| Formula | System | Theory | Remark | ⁶⁷Zn NQCC (C_Q) [MHz] |
|---|---|---|---|---|
| InGaZnO4 (amorphous, low density, 4.75 g/cm³) | Zn atom (bonded to 4 O; 2.48 Å from the defect) at interstitial H (charge -1; as a hydroxyl; nearest metals Zn at 2.5 Å, In at 2.9 Å, Ga at 3.3 Å, Ga at 3.4 Å and Zn at 3.6 Å) | HSE06 on r2SCAN geometries | such values missed their lab check; a learned potential made the glass; it may ionize in a larger cell; metals trap two of the electrons, and in HSE06 such forms are almost never as stable as charge +1; the sign means little, as η is near 1 | 20.1 |